1. decomposition of SiBr3N(CH3)2* into SiBr2N(CH3)2* and Br* over Si/Ti-terminated TiSi2(131) in the C54 phase (lattice constants ordered a < b < c): rev-vdW-DF2 (remark: this method missed its lab check; no saddle was found on the path) energy of the highest point on the proposed path relative to the adsorbed reactant 0.03 eV, barrier along the proposed path, relative to the gas-phase reactant -1.33 eV
2. Ni(PF3)2* → Ni(PF3)* + PF3* on Ni-terminated δ-Ni2Si(100) (lattice parameters b < a < c): r²SCAN+rVV10//rev-vdW-DF2 (remark: the same calculation in rev-vdW-DF2 missed its lab check; no saddle, as the path falls straight to the products; the top lies below the separated reactants or products) energy of the highest point on the proposed path relative to the adsorbed reactant -0.10 eV
3. SiH2Cl–H bond-breaking step SiH3Cl* → SiH2Cl* + H* on Si-terminated NbSi2(10-12) with 7.8 CH3O nm⁻² preadsorbed, 1.53 nm² cell: RPBE//rev-vdW-DF2 (remark: the surface itself rearranges; an adsorbed state may be short-lived; it may split as it lands; the layer rearranges into a higher form than its reference, and a lower one may exist; the barrier may be far too high, as the top wasn't joined to the reactant; no saddle, as the path falls straight to the products; the reactant is unbound in this method, so this means little) energy of the highest point on the proposed path relative to the adsorbed reactant 1.82 eV
4. the reaction Al(CH3CH(CH2)CH3)2(hfac)* → Al(CH3CH(CH2)CH3)(hfac)* + CH3CH(CH2)CH3* on Al/Cu-terminated θ-CuAl2(101), hfac: hexafluoroacetylacetonate: r²SCAN+rVV10//rev-vdW-DF2 (remark: the same calculation in rev-vdW-DF2 missed its lab check; the surface itself rearranges; the barrier may be far too high, as the top wasn't joined to the reactant; no saddle, as the path falls straight to the products; further bonds break past the saddle) energy of the highest point on the proposed path relative to the adsorbed reactant 0.30 eV
5. Cl loss from SiHCl3* to give SiHCl2* and Cl* on the Si-terminated (112) facet of tetragonal-phase MoSi2 already carrying 19.4 Mo adatoms per nm², 1.24 nm² cell: optB88-vdW//rev-vdW-DF2 (remark: the same calculation in rev-vdW-DF2 missed its lab check on clean surfaces' barriers; an adsorbed state may be short-lived; it may split as it lands; no saddle was found on the path; further bonds break past the saddle) energy of the highest point on the proposed path relative to the adsorbed reactant 0.29 eV
6. reaction Mo(CH2CHCH2)Cp(CO)2* → MoCp(CO)2* + CH2CHCH2* on Mo(110) precovered with 9.1 NH per nm², 1.75 nm² cell: optB88-vdW//rev-vdW-DF2 (remark: the same calculation in rev-vdW-DF2 missed its lab check on clean surfaces' barriers; the layer has a lower arrangement that the search missed; the layer rearranges into a higher form than its reference, and a lower one may exist; the barrier may be far too high, as the top wasn't joined to the reactant; no saddle, as the path falls straight to the products) energy of the highest point on the proposed path relative to the adsorbed reactant 0.35 eV, barrier along the proposed path, relative to the gas-phase reactant -2.34 eV
7. step Al(CH3)ClI* → AlClI* + CH3* on the (001) surface of η2-CuAl (b < c < a) with Al/Cu termination: RPBE//rev-vdW-DF2 (remark: no saddle was found on the path) energy of the highest point on the proposed path relative to the adsorbed reactant 0.58 eV, barrier along the proposed path, relative to the gas-phase reactant -0.69 eV
8. reaction AlH3(N(CH3)3)* → AlH3* + N(CH3)3* on Al-terminated γ-TiAl(110) precovered with 3.7 N(CH3)2 per nm², 1.37 nm² cell: rev-vdW-DF2 (remark: this method missed its lab check on clean surfaces' barriers; the layer rearranges into a higher form than its reference, and a lower one may exist; an adsorbed state may be short-lived; the barrier may be far too high, as the path may not begin at the reactant's lowest pose; the barrier may be far too high, as the top wasn't joined to the reactant; no saddle, as the path falls straight to the products) energy of the highest point on the proposed path relative to the adsorbed reactant 0.56 eV
9. reaction Al(C2H5)(MeCp)* → Al(C2H5)* + (MeCp)* on Al-terminated D023-ZrAl3(110): r²SCAN+rVV10//rev-vdW-DF2 (remark: the same calculation in rev-vdW-DF2 missed its lab check; no saddle, as the path falls straight to the products; the top lies below the separated reactants or products) energy of the highest point on the proposed path relative to the adsorbed reactant -0.09 eV
10. the reaction Co(CH2CHCH)* → Co* + CH2CHCH* on Co/Si-terminated CoSi2(110): rev-vdW-DF2 (remark: this method missed its lab check; the barrier may be far too high, as the top wasn't joined to the reactant; no saddle, as the path falls straight to the products) energy of the highest point on the proposed path relative to the adsorbed reactant 0.44 eV